Calculated properties

[mTASK] MnNiCl6 (P-31m): largest local spin magnetic moment μ_spin = 3.458 μ_B
[TM] SnNi2O4 (Fd-3m) (remark: doubtful: the cell isn't fully relaxed): largest local spin magnetic moment μ_spin = 1.570 μ_B
[DFT-HSE06] FeCoPd2 (I4/mmm), (100) surface, 5.6 Å film (remark: doubtful: the result may have an error that comes from the set-up or the analysis): largest local spin magnetic moment μ_spin = 3.542 μ_B
[SOGGA] (100) beta-CrRbCl3 surface, 6.0 Å film (remark: not the ground state): largest local spin magnetic moment μ_spin = 3.631 μ_B